[HSE06] HfSc2Ca3As6 (C2/m, monoclinic), Hf_As⁰ (site 2 of 2), 36-atom simulation cell: average DOS within approximately ±0.4 eV of the Fermi level = 0.176 states/eV per atom
[HISS] W6Ta, thin (10-10)-oriented layer, approximately 10 Å thick, {541} in cubic notation, with molybdenum replacing the outermost tungsten: average DOS within approximately ±0.2 eV of the Fermi level = 0.414 states/eV per atom